PET-OMAD-S (machine-learned potential) gives Ta$_3$Hg in Pm-3m an average volume per atom of 18 Å3/atom.